Formula	Symmetry	System	Functional	Remark	Result
Ir2CoNi	C2/m	+1.5% uniaxial strain along [100]	MACE-MPA-0 (machine-learned potential)	without LO-TO splitting	ω_max(Γ) 214 1/cm
SrGaP	P4/nmm	-	PBEsol	-	density of states within about 0.2 eV of the Fermi energy 0.227 states/eV per atom